crystal	space group	theory	result
KMgUCl₆	P3̄1c, #163	r2SCAN+U	conduction-band effective mass parallel to the ab plane 7.4 m0
K₂Ni₂CoO₆	C2/m, #12	r2SCAN+U	electron effective mass along [010] 2.5 m0; electron effective mass at 4° from the a axis 24 m0; m_e* (4° from c*) 44 m0
Cs2UBr6Cl	R-3	r2SCAN+U	conduction-band effective mass parallel to the ab plane 5.7 m0; electron m* (∥ c) 8.9 m0
CuInSeS	I2₁2₁2₁, #24	DFT-r2SCAN	electron effective mass along [010] 0.062 m0; electron m* (∥ c) 0.065 m0; electron effective mass along [100] 0.067 m0
Ba₂CuO₂Cl	R3̄m, #166	DFT-r2SCAN	conduction-band effective mass parallel to the ab plane 0.93 m0; electron m* (∥ c) 7.2 m0
Na₂GeIr₂S₆	C2/m, #12	DFT-r2SCAN	electron effective mass at 6° from the normal to the bc plane 1.3 m0; electron effective mass along [010] 1.4 m0; effective electron mass at 6° to the c direction 3.3 m0
SrTiSi2O7	Cmcm	DFT-r2SCAN	electron effective mass along [100] 1.7 m0; electron m* (∥ c) 14 m0
BeVSi₂O₆	C2/c, #15	r2SCAN+U	electron effective mass along [010] 0.46 m0; electron mass 2° off the [101̄] direction 0.53 m0; m_e* (20° from c*) 0.61 m0
Sr₂PtCl₈	C2/m, #12	r2SCAN+rVV10	electron m* (∥ c) 0.50 m0; electron effective mass along [010] 0.59 m0
Na3YBr6	P21/c	r2SCAN+rVV10	electron mass 16° off the [101̄] direction 3.5 m0; electron mass 21° off the [101] direction 8.0 m0; electron effective mass along [010] 11 m0
MnV2O6	C2/c	r2SCAN+U	electron mass 10° off the [101̄] direction 2.8 m0; electron mass 22° off the [101] direction 6.3 m0; electron effective mass along [010] 10 m0
TlZnBe₃F₉	P6̄c2, #188	DFT-r2SCAN	conduction-band effective mass parallel to the ab plane 1.9 m0; electron m* (∥ c) 0.49 m0
C₈H₁₅N₃O₂S	P1̄, #2	r2SCAN+rVV10	effective electron mass at 8° to the c direction 1.8 m0; electron mass 11° off the [11̄0] direction 8.0 m0; electron effective mass at 20° from the normal to the bc plane 30 m0
NaBe₂InF₈	C2/m, #12	DFT-r2SCAN	electron effective mass along [010] 0.75 m0; electron effective mass at 3° from the a axis 0.81 m0; m_e* (3° from c*) 1.2 m0
C8H14O4	P21/c	r2SCAN+rVV10	electron effective mass along [100] 1.4 m0
Rb₂ZnU₃S₈	R3m, #160	r2SCAN+rVV10	conduction-band effective mass parallel to the ab plane 1.9 m0